Calculated properties

| crystal | space group | system | functional | remark | result |
|---|---|---|---|---|---|
| LuTaO₄ | P2/c | sulfur-on-oxygen substitution (4-fold site), 1 in every 16 substituted | GGA-PBEsol | - | theoretical largest spacing between adjacent energy levels near the Fermi level 3.457 eV; theoretical highest occupied to lowest unoccupied eigenvalue gap 3.457 eV |
| Zr₃Mn₃Ir₃Si₂Ge | Imm2 | - | HSE | - | atomic volume 14.4 Å³/atom |
| Sn₂HgS₃ (100) surface | I4/mmm | 5.9 Å thick | r²SCAN+SOC | doubtful: it includes the strain energy of another functional's geometry | surface energy per unit area 0.45 J/m2 |
| HfTiSn | P6̄2m | - | GGA-PBEsol | - | average DOS within approximately ±0.4 eV of the Fermi level 0.692 states/eV per atom |
| CoNi₂Zn (112̄0) surface | R3̄m | 3.8 Å thick | GGA-PBEsol | - | magnetic moment 0.71 μ_B/atom |
| MgRhZn | - | (001) film, about 14 Å thick (on the ordered crystal's own axes), with Cd for the outermost Mg | mBEEF | - | workfunction 4.29 eV |
| TaRu₃B | Pm3̄m | neutral antisite tantalum on the ruthenium sublattice, 35 atoms per supercell, pure elements as reference | GGA-PBEsol | - | energy of formation 1.56 eV |
| MgHfO₃ | R3̄ | - | r²SCAN | doubtful | hole conductivity effective mass (directional harmonic mean) 2.157 m_e |
| TaNb₂ | I4/mmm | - | HSE | doubtful: it includes the strain energy of another functional's geometry | formation energy 0.00 eV per atom |
| La₆IrP₂Se₃ | P1̄ | chlorine-on-selenium substitution (site 2 of 2), 1 in every 9 substituted | GGA-PBEsol | - | average DOS within approximately ±0.4 eV of the Fermi level 0.536 states/eV per atom |
| LaY₂In₃ | P4/mmm | - | GGA-PBEsol | - | elastic constant C33 77.82 GPa; elastic constant C44 49.33 GPa; Poisson's ratio (Voigt–Reuss–Hill average) 0.311 |
| InRhBr₆ | C2 | - | r²SCAN+D3(BJ) | - | electron effective mass 1.82 m_e |
| Mg₃Ga (111) surface | Pm3̄m | 12.4 Å thick | HSE | - | theoretical bandgap 0.00 eV |
| ordered In₀.₅Al₁.₅O₃ | Cm | - | LDA | - | hole conductivity effective mass (directional harmonic mean) 1.628 m_e |
| Ta5NbMo6 | Immm | neutral Nb-on-Ta antisite (site 1 of 3), 24-atom cell | r²SCAN | - | avg. 1NN radial relaxation around the defect (+ outward, − inward) -0.003 Å; maximum host-atom displacement 0.008 Å |
| Sc₃AsS₂ | P3̄m1 | antimony-on-arsenic substitution, 1 in every 4 substituted | PBEsol+SOC | - | average DOS within approximately ±0.4 eV of the Fermi level 0.428 states/eV per atom |
| PtCuAl₄ (100) surface | C2/m | 20.2 Å thick | HSEsol | doubtful: it includes the strain energy of another functional's geometry | surface energy per unit area 1.41 J/m2 |
| CsPbI₂Cl | Pmn2₁ | - | PET-MAD-S 1.6 (machine-learned potential) | - | polycrystalline shear modulus in the Voigt-Reuss-Hill approximation 7.12 GPa; VRH-averaged elastic modulus E 18.40 GPa; maximum phonon frequency at Γ (simulation cell) 188.9 cm^-1; alloy formation enthalpy from the Pnma parent compounds CsPbI₃ and CsPbCl₃ 9.874 meV atom⁻¹; Poisson's ratio (Voigt–Reuss–Hill average) 0.293; aggregate compressional wave velocity V_P 2.211 km/s |
| SnTaNbO₆ | Cm | - | mBEEF | - | electron effective mass 1.08 m_e |
| CrIr₃ | Pm3̄m | - | vdW-DF-cx | - | average DOS within approximately ±0.4 eV of the Fermi level 0.792 states/eV per atom; spin polarization near the Fermi level 36.26 %; largest atomic spin magnetic moment 1.705 μ_B |
| TaRhAl₂ (110) surface | P4/mmm | 12.4 Å thick | SOGGA | - | workfunction 4.47 eV |
| Heusler ScCu₂Ga (110) surface | Fm3̄m | 6.5 Å thick | r²SCAN+SOC | - | theoretical bandgap 0.00 eV |
| FrTl3I4 | Cmmm | neutral Tl-on-I antisite (next to 1 Fr and 5 Tl), 32-atom cell, from the pure elements | HSE | doubtful: it includes the strain energy of another functional's geometry | energy of formation 3.55 eV |
| Ti₂Co | Fd3̄m | - | r²SCAN+SOC | - | average DOS within approximately ±0.4 eV of the Fermi level 1.115 states/eV per atom |
| Nb₄Mo₃Ru₇ | P2/m | tantalum-on-molybdenum substitution (8-fold site), 1 in every 6 substituted | GGA-PBEsol | - | average DOS within approximately ±0.4 eV of the Fermi level 0.696 states/eV per atom |
| ordered La₄Ge₂.₅Sn₀.₅ | I4̄ | - | vdW-DF2 | - | average DOS within approximately ±0.4 eV of the Fermi level 0.584 states/eV per atom |
| Hf₂Au₃ (110) surface | I4/mmm | 9.8 Å thick | PET-OMat-S (machine-learned potential) | - | surface energy per unit area 1.25 J/m2 |
| Zr₂Pd₂Au (001) surface | Cmcm | 9.7 Å thick | HSE | - | workfunction 3.97 eV |
| TeAs₂ | P3̄m1 | neutral arsenic vacancy (site 1 of 3), in the tellurium-rich limit, using a cell of 63 atoms | SevenNet-l3i5 (machine-learned potential) | doubtful: it includes the strain energy of another functional's geometry | energy of formation 0.40 eV |
| ordered HgSe₀.₅Te₀.₅ | R3m | cadmium-on-mercury substitution (next to 4 Te), 1 in every 16 substituted | r²SCAN | - | a-axis lattice constant 4.514 Å; cell parameter along the c axis 44.15 Å; average distance from the impurity site to the 4 nearest atoms 2.810 Å; change in average atomic volume -0.026 % |
| Ti₃CuAl₂ | P2/m | neutral aluminum vacancy (site 2 of 3), supercell of 24 atoms | r²SCAN | - | average DOS within approximately ±0.4 eV of the Fermi level 0.996 states/eV per atom |
| Ti₂MoMn₃ | - | (110) film, t ≈ 8 Å, outermost Mn atoms replaced with Re | HISS | - | theoretical bandgap 0.00 eV |